RPBE//rev-vdW-DF2 predicts that Ir(hfac) adsorbed on Ir(211) (hfac: hexafluoroacetylacetonate) (remark: the same calculation in rev-vdW-DF2 missed its lab check) has an E<sub>f</sub> [Ir(s)/H<sub>2</sub>O(g)/CH<sub>4</sub>(g)/HF(g)/H<sub>2</sub>(g) references] of 11.24 eV.

RPBE//rev-vdW-DF2 predicts that CH<sub>2</sub>NH<sub>2</sub>* on Si-terminated CoSi<sub>2</sub>(111) (remark: the same calculation in rev-vdW-DF2 missed its lab check) has a formation energy relative to CH<sub>4</sub>(g), NH<sub>3</sub>(g) and H<sub>2</sub>(g) of 1.58 eV.

optB88-vdW//rev-vdW-DF2 predicts that CH adspecies on the Si-terminated (011) surface of IrSi (cell axes b < a < c) (remark: the same calculation in rev-vdW-DF2 missed its lab check) has a formation energy (reference species: CH<sub>4</sub>(g), H<sub>2</sub>(g)) of 1.89 eV.

r²SCAN+rVV10//rev-vdW-DF2 predicts that incoming H atom adsorbed on Rh(111) with 3.0 CH<sub>2</sub>CHCH<sub>2</sub> per nm² already on the surface (1.01 nm² cell) (remark: the same calculation in rev-vdW-DF2 missed its lab check on clean surfaces; the slab's lower magnetic state isn't used) has a reaction energy of formation from gaseous H<sub>2</sub> of -0.62 eV and an E<sub>ads</sub> − E<sub>ads</sub>(clean surface), positive if weaker of 0.01 eV.

HISS gives O at an interstitial site in amorphous In-Ga-Zn oxide (In:Ga:Zn = 1:3:6 at. ratio) (at a site where it rests at charge 0 as a peroxide ion, with O bonded to Zn at 1.97 Å, In at 2.19 Å, and O bonded to Ga at 1.86 Å, Zn at 2.13 Å, Zn at 2.23 Å, Fermi level at the conduction band minimum, against ½O2) (remark: a learned potential made the glass; not checked against measurements, and a related check on crystals missed; one site in one model) an E<sub>form</sub>, charge state 0 of 0.24 eV and an E<sub>form</sub>, charge state -2 of -3.14 eV.

RPBE//rev-vdW-DF2 gives SiHCl2 adsorbed on Si-terminated hexagonal MoSi2(10-11) (remark: the same calculation in rev-vdW-DF2 missed its lab check; some starts fell apart, so it may be short-lived) a formation energy relative to HCl(g), SiH<sub>4</sub>(g) and H<sub>2</sub>(g) of -1.31 eV.

r²SCAN+rVV10//rev-vdW-DF2 predicts that adsorbed TaNF<sub>4</sub> on ε-TaN(10-11) (N termination) (remark: the same calculation in rev-vdW-DF2 missed its lab check) has a ΔE<sub>form</sub> (ref. Ta(s), HF(g), NH<sub>3</sub>(g), H<sub>2</sub>(g)) of -9.20 eV.

HSE06 gives an O vacancy near the interface of amorphous Al2O3 on amorphous In3GaZn2O8 (5.2 Å into the amorphous Al2O3 from interface 2, at a site bonded to 3 Al, Fermi level at the VBM of amorphous In3GaZn2O8, against O2 molecules) (remark: one site in one model; not checked against measurements) an E<sub>form</sub>(q = +1) of 3.86 eV and an E<sub>form</sub>(q = 0) of 6.67 eV.